Compound; Symmetry; Case; Functional; Remark; Result; measured
GaBSi4P2; I-4, tetragonal; -; M06-SX; -; theoretical electronic band gap 0.8 eV; -
Ta4Ni3PtSi4; P-43m; -; DFT (PBEsol); -; "DOS near E_F (about ±0.4 eV) 0.822 states/eV per atom; mixing enthalpy with respect to F-43m TaPtSi and F-43m TaNiSi -2.277 meV/atom"; -
Zn2SiO4 (100); I-42m, tetragonal; film 11.8 angstroms in thickness; HSE06 hybrid DFT; -; theoretical minimum direct band gap 4.356 eV; bulk Zn2SiO4 (willemite, R-3): band gap = 5.4 eV
SrLaAgSTe2; Cmcm; Bi substituting for Te, 1 in 12; vdW-DF; -; theoretical energy gap between occupied and unoccupied states 0.000 eV; -
Sr5O4; I4/m, tetragonal; Ba-on-Sr substitution (Ba_Sr) (5-fold site), on 1 of 20 sublattice sites; r2SCAN meta-GGA; -; ΔE_sub 0.5 eV; -
PdF5; C2/c, monoclinic; neutral H at an interstitial site (H_i), palladium-rich, 36 atoms/cell; MACE-MPA-0 (machine-learned potential); doubtful: it includes the strain energy of another functional's geometry; E_form -3.0 eV; -
WAlO4; C2/m; Se substituting for O (site 3 of 3), 1 in 24; HSE06 hybrid DFT; -; "theoretical largest gap near E_F 2.015 eV; theoretical energy gap between occupied and unoccupied states 2.015 eV"; -
Ga2Zn3Sr; P6/mmm, hexagonal; -; optPBE-vdW; -; DOS near E_F (about ±0.4 eV) 0.341 states/eV per atom; -
MoZr2Ge2; P4/mbm, tetragonal; Hf-on-Zr substitution (Hf_Zr), on 1 of 12 sublattice sites; optB88-vdW; -; DOS near E_F (about ±0.4 eV) 0.397 states/eV per atom; -
Ga5Mn2; -; slab cut parallel to the (100) plane, ~9 Å thick, outermost Ga replaced by In; r2SCAN meta-GGA; -; magnetic moment per atom 0.9 μB per atom; -
ordered SrTe0.25S0.75; Pm-3m, cubic; -; DFT (PBEsol); -; static dielectric constant ε_0 14; -
ZnBeTe2; I-42d, tetragonal; Ga-on-Zn substitution (Ga_Zn), on 1 of 8 sublattice sites; r2SCAN meta-GGA; -; "lattice parameter a 5.932 angstrom; lattice parameter c 11.69 angstrom; doped-site bond distance d_avg, averaged over the 4 nearest neighbours 2.765 angstrom; per-atom volume change ΔV/V_0 1.066 %"; -
ZnAg2Sr; R3m, rhombohedral; neutral Ag self-interstitial (Ag_i), 32-atom simulation cell; r2SCAN+D3(BJ); -; DOS near E_F (about ±0.4 eV) 0.409 states/eV per atom; -
CoLa2Ba (11-20); R3m, rhombohedral; film 4.1 angstroms in thickness; HSE06 hybrid DFT; -; DOS near E_F (about ±0.2 eV) 0.715 states/eV per atom; -
Sr2SbAsO6; C2/m, monoclinic; -; HSE06 hybrid DFT; -; atomic volume 13 Å^3/atom; -
Al3NiCoRh (11-20); P3m1, trigonal; film 4.1 angstroms in thickness; HSE06 hybrid DFT; doubtful; WF 4.8 eV; -